DFT-r2SCAN gives tetragonal InCo<sub>4</sub>La<sub>2</sub>Ge<sub>3</sub> (space group P-4m2, no. 115) an In quadrupolar coupling magnitude of 290 MHz and a frequency of the uppermost In NQR line of 48.3 MHz.
r2SCAN+rVV10 gives RbPTeSe3 (space group C2/m) a Rb 4p orbital occupancy per atom of 6.0, an E<sub>F</sub>-referenced center of mass of the occupied Rb 4p partial DOS of -10.59 eV, a P 3p orbital occupancy per atom of 3.0, a Te 5s orbital occupancy per atom of 1.9, an E<sub>F</sub>-referenced center of mass of the occupied Te 5s partial DOS of -10.63 eV and a Te 5p orbital occupancy per atom of 4.0.